Simulation summary

* low-density amorphous structure of InGaZnO4 at 5.24 grams per cubic centimetre, O atom (bonded to 1 In, 1 Ga and 1 Zn; 3.53 Å from the defect) at an O vacancy holding two H (charge +2; as one H on metal and a hydroxyl; the missing O was bonded to 2 Ga and 2 Zn; nearest metals Ga at 1.8 Å, Ga at 1.9 Å, Zn at 2.6 Å, Zn at 3.4 Å and Zn at 3.6 Å): DFT (r2SCAN) (remark: such values missed their lab check; a learned potential made the glass; includes a lasting rearrangement of the glass) C_Q (e²qQ/h) of ¹⁷O 4.42 MHz, ηQ 0.27
* a-In–Ga–Zn–O with cation ratio In:Ga:Zn = 4:1:1, O atom (neighbours In at 2.17 Å (which has 6 O), In at 2.20 Å (6 O), In at 2.22 Å (5 O), In at 2.35 Å (6 O); 3.88 Å from the defect) at an O vacancy holding one H (charge +1; as H on metal; the missing O was bonded to 4 In; nearest metals In at 2.0 Å, In at 2.1 Å, In at 2.2 Å, In at 2.8 Å and In at 3.7 Å): DFT (r2SCAN) (remark: such values missed their lab check; a learned potential made the glass) C_Q (e²qQ/h) of ¹⁷O 1.93 MHz, ηQ 0.26
* amorphous InZnO_x (In/Zn = 1/1), O atom (bonded to 3 In and 1 Zn; 2.72 Å from the defect) at interstitial H (charge +1; as a hydroxyl; nearest metals In at 2.3 Å, Zn at 2.5 Å, In at 2.6 Å, In at 2.6 Å and In at 2.9 Å): HSE06 on r2SCAN geometries (remark: such values missed their lab check; a learned potential made the glass) C_Q (e²qQ/h) of ¹⁷O 1.59 MHz
* a-In–Ga–Zn–O with cation ratio In:Ga:Zn = 1:1:2, O atom (bonded to 1 In and 3 Zn at 1.94 to 2.10 Å), defect-free, quenched sample 1: r2SCAN with semicore states (remark: such values missed their lab check; a learned potential made the glass) C_Q (e²qQ/h) of ¹⁷O 1.86 MHz
* a-In–Ga–Zn–O with cation ratio In:Ga:Zn = 4:2:3, O atom (bonded to 1 Ga and 3 Zn at 1.89 to 2.09 Å), defect-free, quenched sample 3: HSE06 on r2SCAN geometries (remark: such values missed their lab check; a learned potential made the glass) C_Q (e²qQ/h) of ¹⁷O -3.40 MHz
* amorphous InGaO_x (In/Ga = 1/1), O atom (bonded to 1 In and 2 Ga; 2.81 Å from the defect) at an O vacancy holding one H (charge -1; as H on metal; the missing O was bonded to 2 In and 1 Ga; nearest metals In at 1.8 Å, In at 2.1 Å, Ga at 2.1 Å, In at 3.7 Å and Ga at 3.7 Å): LAK on r2SCAN geometries (remark: such values missed their lab check; a learned potential made the glass; metals trap two of the electrons, and in HSE06 such forms are almost never as stable as charge +1) C_Q (e²qQ/h) of ¹⁷O 5.30 MHz
* a-In–Ga–Zn–O with cation ratio In:Ga:Zn = 1:3:2, O atom (bonded to 3 Ga and 1 Zn; 3.37 Å from the defect) at an O vacancy holding two H (charge 0; as two H on metals; the missing O was bonded to 2 Ga and 1 Zn; nearest metals Ga at 1.7 Å, Zn at 2.0 Å, Ga at 2.0 Å, Ga at 3.1 Å and In at 3.4 Å): DFT (r2SCAN) (remark: such values missed their lab check; a learned potential made the glass) C_Q (e²qQ/h) of ¹⁷O -1.09 MHz, ηQ 0.87
* amorphous InZnO_x (In/Zn = 2/1), O atom (bonded to 4 In at 2.14 to 2.22 Å), defect-free, quenched sample 1: LAK on r2SCAN geometries (remark: such values missed their lab check; a learned potential made the glass) C_Q (e²qQ/h) of ¹⁷O 2.36 MHz
* a-In–Ga–Zn–O with cation ratio In:Ga:Zn = 5:1:6, O atom (bonded to 3 In and 1 Ga; 3.99 Å from the defect) at interstitial H (charge -1; as H on metal; nearest metals Zn at 1.7 Å, Zn at 1.8 Å, In at 2.6 Å, In at 2.9 Å and Ga at 3.0 Å): LAK on r2SCAN geometries (remark: such values missed their lab check; a learned potential made the glass; usually not the lowest form at this charge) C_Q (e²qQ/h) of ¹⁷O -4.55 MHz
* amorphous InZnO_x (In/Zn = 1/3), O atom (bonded to 2 In and 2 Zn; 2.80 Å from the defect) at an O vacancy (charge +2; the missing O was bonded to 1 In and 4 Zn; nearest metals Zn at 2.0 Å, Zn at 2.0 Å, In at 2.3 Å, Zn at 2.8 Å and Zn at 2.9 Å): LAK on r2SCAN geometries (remark: such values missed their lab check; a learned potential made the glass) C_Q (e²qQ/h) of ¹⁷O 2.27 MHz
* amorphous InZnO_x (In/Zn = 1/5), O atom (bonded to 1 In and 2 Zn; 3.96 Å from the defect) at an O vacancy (charge +2; the missing O was bonded to 3 In; nearest metals In at 2.1 Å, In at 2.3 Å, In at 2.9 Å, Zn at 2.9 Å and Zn at 3.1 Å): HSE06 on r2SCAN geometries (remark: such values missed their lab check; a learned potential made the glass; includes a lasting rearrangement of the glass) C_Q (e²qQ/h) of ¹⁷O 4.25 MHz
* amorphous In-Ga-Zn oxide (In:Ga:Zn = 1:2:1), O atom (bonded to 1 In, 1 Ga and 2 Zn; 2.86 Å from the defect) at an O vacancy holding one H (charge +1; as H on metal; the missing O was bonded to 3 Ga; nearest metals Ga at 1.9 Å, Ga at 2.3 Å, Ga at 2.3 Å, Zn at 2.5 Å and Ga at 3.4 Å): LAK on r2SCAN geometries (remark: such values missed their lab check; a learned potential made the glass) C_Q (e²qQ/h) of ¹⁷O -3.49 MHz